compound	symmetry	case	theory	total magnetic moment per atom [μB/atom]
NiCu	P-6m2	on the lattice of PdCu	vdW-DF2	0.1